Calculated properties

(1-11)-oriented triclinic CsCa$_{2}$Cl$_{5}$ surface [P-1, no. 2] by r2SCAN+rVV10 -> surface energy 0.23 J/m2